Computed values

compound & theory & R$_{sh}$ [Ω/sq] & surface active concentration C$_{act}$ [10¹⁹ cm⁻³] \\
\hline
60 nm P-doped Si (4×10²⁰ cm⁻³) on B-doped Si (1×10¹⁸ cm⁻³) after annealing at 1250 °C for 0.001 s with 0.8 times the interstitial concentration & VASP (LDA) & 83.6 & 35.4 \\
60 nm P-doped Si layer (1×10²¹ cm⁻³) on a substrate doped with In (1×10¹⁸ cm⁻³) after annealing at 1250 °C for 0.001 s with the interstitial concentration scaled by a factor of 0.6 & our DFT code (PBEsol) & 79.4 & 42.6 \\